First-principles data

Task: estimate the r2SCAN+rVV10 result for a neutral N atom on Sb's site in adsorbate-free InSb(110) (1.80 nm² cell).
Answer: average N–host bond length in the topmost atomic layer 2.12 Å, bond length averaged over all bonds from a second-atomic-layer N atom to the host lattice 2.24 Å, bond length averaged over all bonds from a third-atomic-layer N atom to the host lattice 2.26 Å, mean length of the N atom's bonds to the host in the fourth atomic layer 2.26 Å and average N–host bond length for N in the sixth atomic layer 2.26 Å